DFT results

compound & symmetry & system & method & result \\
\hline
Ti5Mo2C7 & R-3m & V substituting for Ti (site 1 of 3), 20% V & OFR2 & density of states within about 0.4 eV of the Fermi level 0.334 states/eV per atom \\
NbMoWPt2Si6 & Cm & - & r²SCAN+SOC & density of states within about 0.4 eV of the Fermi level 0.432 states/eV per atom; energy of mixing from NbMo2Pt2Si6 and NbW2Pt2Si6 in the Cm structure 0.535 meV/atom \\
Y3RhPd2In2Sn & #8 & neutral Y on the In site, 27-atom cell & HISS & density of states within about 0.4 eV of the Fermi level 0.439 states/eV per atom \\
Ba2S & #129 & neutral missing Ba atom (13-fold site), 24-atom cell & HISS & density of states within about 0.4 eV of the Fermi level 0.689 states/eV per atom \\
NbMoRuC & P-6m2 & V substituting for Nb, 1 in 8 & PBEsol & density of states within about 0.4 eV of the Fermi level 0.616 states/eV per atom \\
Sc8Si3Te4Se & #166 & neutral missing Sc atom (next to 3 Si and 3 Te), 32-atom cell & r2SCAN & density of states within about 0.4 eV of the Fermi level 0.322 states/eV per atom \\
Ba4LaSn3O12 & Im-3m & neutral Ba vacancy, 40-atom cell & HISS & density of states within about 0.4 eV of the Fermi level 0.616 states/eV per atom \\
SrMgPt2Si2 & #164 & neutral missing Si atom, 54-atom cell & HSE06 & density of states within about 0.4 eV of the Fermi level 0.312 states/eV per atom \\
CsCl-type RhIn & Pm-3m & Na substituting for Rh, 1 in 16 & PBEsol & density of states within about 0.4 eV of the Fermi level 0.473 states/eV per atom \\
NaAlSi & P4/nmm & - & LAK & density of states within about 0.4 eV of the Fermi level 0.094 states/eV per atom \\
FeNi5P & P4/mmm & neutral P-on-Ni antisite (11-fold site), 28-atom cell & GAM & density of states within about 0.4 eV of the Fermi level 0.677 states/eV per atom; spin polarisation near the Fermi level -36.04 %; net spin moment of the cell 18.23 μB; largest spin moment on one atom 3.215 μB \\
Pt5NiGeSi2 & #5 & neutral Pt on the Ge site, 36-atom cell & PBEsol & density of states within about 0.4 eV of the Fermi level 0.362 states/eV per atom \\
Cu3AsS4 & #215 & neutral As on the S site, 32-atom cell & vdW-DF2 & density of states within about 0.4 eV of the Fermi level 0.397 states/eV per atom \\
Sr3Au3Al2 & P21/m & Cu substituting for Au (8-fold site), 1 in 12 & r2SCAN & density of states within about 0.4 eV of the Fermi level 0.559 states/eV per atom \\
Ti2Ni & #227 & Nb replacing Ti (6-fold site), 1 in 16 & rev-vdW-DF2 & density of states within about 0.4 eV of the Fermi level 1.481 states/eV per atom \\
Np2SO & P4/mmm & - & r2SCAN & density of states within about 0.4 eV of the Fermi level 0.977 states/eV per atom; spin polarisation near the Fermi level 57.18 %; largest spin moment on one atom 3.683 μB; energy of mixing from NpS and NpO in the Fm-3m structure 161.8 meV/atom \\
Mo3Ir & Pm-3n & Bi substituting for Mo, 1 in 24 & optB86b-vdW & density of states within about 0.4 eV of the Fermi level 1.053 states/eV per atom \\
GeSiC & #109 & - & HSE06 & density of states within about 0.4 eV of the Fermi level 0.073 states/eV per atom \\
Ti2Ag & #139 & Pt replacing Ti, 1 in 18 & r²SCAN+rVV10 & density of states within about 0.4 eV of the Fermi level 0.795 states/eV per atom \\
Hf2Ge & #140 & Cr replacing Ge, 1 in 8 & LDA & density of states within about 0.4 eV of the Fermi level 0.763 states/eV per atom; net spin moment of the cell 0.012 μB; largest spin moment on one atom 0.004 μB \\
Ru6NiAl7 & #148 & Si replacing Al (next to 1 Ni and 7 Ru), 1 in 14 & SOGGA & density of states within about 0.4 eV of the Fermi level 0.648 states/eV per atom \\
Ti3Fe & #223 & - & HSE06 & density of states within about 0.4 eV of the Fermi level 1.175 states/eV per atom \\
In3Se2 & #166 & neutral Se on the In site (next to 3 In and 3 Se), 35-atom cell & PBEsol & density of states within about 0.4 eV of the Fermi level 0.352 states/eV per atom \\
SrScPd2Al & #119 & Pb replacing Al, 1 in 5 & r2SCAN & density of states within about 0.4 eV of the Fermi level 0.678 states/eV per atom \\
Ag2CuSnS4 & #82 & neutral O at an interstitial site, 32-atom cell & PBEsol & density of states within about 0.4 eV of the Fermi level 0.500 states/eV per atom \\
RuPdGa2 & #225 & Au replacing Ru, 1 in 8 & r²SCAN+rVV10 & density of states within about 0.4 eV of the Fermi level 0.462 states/eV per atom \\
Fe5Co6Ga & Immm & - & PBEsol & density of states within about 0.4 eV of the Fermi level 0.762 states/eV per atom; spin polarisation near the Fermi level -54.18 %; shear modulus (Hill average) 102.0 GPa; Young's modulus (Hill average) 263.9 GPa; largest spin moment on one atom 2.790 μB; Poisson's ratio (Hill average) 0.293 \\
PdNiCuSn & Pmmm & - & r²SCAN+rVV10 & density of states within about 0.4 eV of the Fermi level 0.416 states/eV per atom \\
GeSi15 & #146 & Sb replacing Si (site 5 of 7), 1 in 30 & r2SCAN & density of states within about 0.4 eV of the Fermi level 0.179 states/eV per atom \\
InAl5N5As & #156 & - & r2SCAN & density of states within about 0.4 eV of the Fermi level 0.098 states/eV per atom \\
Ta2Se & #129 & - & HSE12s & density of states within about 0.4 eV of the Fermi level 0.505 states/eV per atom \\
Hf5NbN6 & #155 & Ti replacing Hf (site 2 of 2), 1 in 20 & PBEsol & density of states within about 0.4 eV of the Fermi level 0.284 states/eV per atom \\